Simulation summary

Compound & Symmetry & Theory & Result \\
\hline
La4PdSi3 & Pmm2 & DFT-r2SCAN & μ_0M_s 0.005 T; spin polarisation P(E_F) 33 % \\
EuPaP2 & R-3m & DFT-r2SCAN & main component V_zz of the EFG tensor at Eu -2.43 ×10²¹ V/m²; η of the EFG at Eu 0.00; magnitude of C_Q(Eu) 53.1 MHz; highest-frequency Eu NQR line 15.9 MHz; main component V_zz of the EFG tensor at P 0.56 ×10²¹ V/m²; η of the EFG at P 0.00 \\
CaZnCo2F8 & Cmmm & r2SCAN+U & linear pressure coefficient of E_g -13.0 meV/GPa; calculated ∂E_g/∂(ln V) 1.31 eV; calculated hydrostatic deformation potential of the lowest direct gap (dE/d ln V) 1.19 eV; logarithmic volume derivative of the magnetic moment 0.01; modulus of hydrostatic compression 101 GPa \\
WSiO5 & C2/c & DFT-r2SCAN & n(W 5d) per atom summed over filled states 3.0; occupied W 5d band center relative to the valence band maximum -4.50 eV; n(Si 3p) per atom summed over filled states 0.8; occupied Si 3p band center relative to the valence band maximum -4.30 eV; n(O 2p) per atom summed over filled states 5.0; occupied O 2p band center relative to the valence band maximum -2.67 eV \\